r²SCAN+SOC predicts that the Ti$_{2}$NbIn (110) surface [#123] (7.1 Å film) has a surface energy σ of 1.84 J m⁻².
DFT (LDA) predicts that the (110) surface of Mg2ScZn [P4mm] (13.3 Å film) has a work function of 3.74 eV.
r²SCAN+D3(BJ) gives a silicon atom occupying an aluminum lattice site (Si$_{Al}$) (site 3 of 4) in ordered Sc$_{0.5}$Al$_{0.5}$N [#6] (1 in 8) a ΔE$_{sub}$ of 1.71 eV.
r²SCAN+D3(BJ) gives neutral antisite tin on the hafnium sublattice (Sn$_{Hf}$) (next to 5 Se and 1 Te) in Hf$_{2}$SnSe$_{5}$Te [#8] (27-atom cell) a mean outward displacement of first-shell atoms from the defect site of 0.042 Å and a greatest distance moved by any host atom of 0.107 Å.
HSE06+D3(BJ) predicts that a nanosheet of AsP [#12] (2 layers) has a CBM depth below vacuum of 4.08 eV.
DFT (LDA) gives the (001) surface of KICl2 [C2/c] (8.7 Å film) an IP of 6.51 eV.
DFT-PBEsol predicts that the neutral iridium vacancy (V$_{Ir}$) (10-fold site) in SrIr$_{6}$SiAs$_{3}$ [#187] (33-atom cell) has a N(E) within ~0.4 eV of E$_{F}$ of 0.399 states/eV per atom.
DFT-HSE06 predicts that the ScTiIr (001) surface [#62] (7.7 Å film) has a theoretical electronic band gap of 0.00 eV.
SevenNet-l3i5+D3(BJ) (machine-learned potential) predicts that AgAuIn$_{2}$O$_{4}$ [#10] has a formation energy referenced to the R$\bar{3}$m phases of AgInO$_{2}$ and AuInO$_{2}$ of -11.25 meV per atom.
DFT-r2SCAN gives ordered Hf$_{0.5}$Ti$_{1.5}$Pt$_{3}$ [#38] a formation enthalpy of -1.04 eV/atom.
DFT-HSE06 gives the Pd$_{2}$NiAu (11$\bar{2}$0) surface [#166] (9.6 Å film) (remark: doubtful: the cells may be in different spin or electronic states, so their differences needn't come from the stated change) a net magnetic moment μ of 0.41 μB per atom.
BEEF-vdW predicts that a copper atom occupying a germanium lattice site (Cu$_{Ge}$) in Cd$_{2}$GeAs$_{4}$ [#62] (1 in 4) (remark: doubtful: it includes the strain energy of another functional's geometry) has a ΔE$_{sub}$ of 1.43 eV.